DFT results

MS2 predicts that tin germanide (SnGe) (#216) (remark: doubtful: it includes the strain energy of another functional's geometry) has a formation energy of 0.03 eV atom⁻¹.